atomic I adsorbed on Ru(0001) precovered with 1.3 cod per nm², 1.59 nm² cell, cod: 1,5-cyclooctadiene | rev-vdW-DF2 | shortest I-Ru distance (adsorbate I, surface Ru): 2.73 Å